{"compound": "MgSiSe3", "space_group": "P2_1/c, monoclinic", "method": "r2SCAN+rVV10", "DOS effective mass m_d* of the conduction band [m₀]": 1.7, "CB effective density of states at 300 K [cm^-3]": 5.4e+19, "energy of the next conduction band above the lowest one [eV]": 0.32, "hole effective mass [m₀]": 1.6, "valence band DOS mass [m₀]": 1.9, "N_V (300 K) [cm^-3]": 6.3e+19}
{"compound": "Eu3Ir4Ge4", "space_group": "I-43m", "method": "DFT (r2SCAN)", "calculated electronic band gap [eV]": 0.00}
{"compound": "La2MgGa7", "space_group": "P-4m2, tetragonal", "method": "DFT (r2SCAN)", "V_zz at the La nucleus [×10²¹ V/m²]": 5.39, "La-site field-gradient asymmetry parameter": 0.66, "La quadrupolar coupling constant C_Q (absolute value) [MHz]": 26.9, "maximum lanthanum nuclear quadrupole resonance (NQR) frequency [MHz]": 5.49, "V_zz at the Mg nucleus [×10²¹ V/m²]": -1.49, "Mg-site field-gradient asymmetry parameter": 0.00}
{"compound": "C30H34Co2N4O8", "space_group": "P-1, triclinic", "method": "hybrid DFT (HSE06)", "calculated E_g (direct) [eV]": 3.73}
{"compound": "SrMgGa2Al2", "space_group": "P-3m1, trigonal", "method": "DFT (r2SCAN)", "rigidity modulus [GPa]": 27.8, "Young's modulus [GPa]": 70.2, "Poisson coefficient": 0.26, "crystal density [g/cm³]": 3.91, "bulk modulus (K) [GPa]": 48.9, "universal anisotropy index (5G_V/G_R + K_V/K_R − 6)": 0.44}
{"compound": "WBr3Cl", "space_group": "P-1, triclinic", "method": "r2SCAN+U+rVV10", "hole effective mass at 6° from [111] [m₀]": 2.3, "hole effective mass at 13° from [1−11] [m₀]": 7.0, "hole effective mass at 16° from [11−1] [m₀]": 20}
{"compound": "Na2Ni3F8", "space_group": "C2/m, monoclinic", "method": "r2SCAN+U", "net magnetization [μB per atom]": 0.46}
{"compound": "Li2CdZnP2", "space_group": "R3m", "method": "r2SCAN shifted to the HSE06 gap", "index of refraction at 589 nm for light polarized perpendicular to the c-axis": 3.33, "refractive index n_c at 589 nm": 3.40}
{"compound": "Cu3Au4Ga2", "space_group": "C2/m, monoclinic", "method": "DFT (r2SCAN)", "calculated electronic band gap [eV]": 0.00}
{"compound": "TlGdSe2", "space_group": "R-3m, rhombohedral", "method": "r2SCAN+rVV10", "effective mass of electrons in the (001) plane [m₀]": 1.0, "electron mass parallel to the c-axis [m₀]": 3.4}
{"compound": "Ca2Pd2Au5In", "space_group": "P4/mbm, tetragonal", "method": "DFT (r2SCAN)", "width of the hyperbolic region [eV]": 0.00, "interband ε_2 averaged over 800–2500 nm": 47}
{"compound": "Co4RhIr", "space_group": "F-43m, cubic", "method": "DFT (r2SCAN)", "formation enthalpy [eV atom⁻¹]": -0.01}